r²SCAN+SOC predicts that an Al_Sn center in monoclinic Ba2ZnSn (space group P21/m, #11) (site fraction 1/8) (remark: doubtful: it includes the strain energy of another functional's geometry) has an energy of substitution of 1.60 eV.
HSE06 gives orthorhombic Ga6P2As3Sb (space group Pmm2, #25) a calculated largest eigenvalue gap in the neighborhood of the Fermi level of 1.155 eV and a calculated E_gap (HOMO-LUMO) of 1.155 eV.
r2SCAN predicts that a Na_Sn center in A15 Mo3Sn (site fraction 1/8) has a DOS within ~0.4 eV of E_F of 0.538 states/eV per atom.
r2SCAN predicts that a V_As^{×} center (site 3 of 5) in monoclinic ordered Ga0.4Al0.6As (space group Cm, #8) (30 atoms/cell) has a cell spin magnetic moment of 1 μB and a highest spin moment of any atom of 0.144 μB.
HSE06 gives the (11-20) surface of CsRbCd2P2 (space group P-3m1) (6.6 Å film) an electron affinity (EA) of 2.66 eV.
BEEF-vdW gives the (001) orthorhombic Pd2B surface (space group Pnnm, #58) (thickness t = 4.7 Å) (remark: doubtful: it includes the strain energy of another functional's geometry) a γ_surf of 1.85 J m-2.
rVV10 predicts that a sheet of Si2Se (space group Cmcm) (1 layer) has a cleaving energy of 0.38 J m-2.
PBEsol gives a Sc_Mg center in magnesium metasilicate post-perovskite (site fraction 1/6) a cell spin magnetic moment of 0.958 μB and a highest spin moment of any atom of 0.504 μB.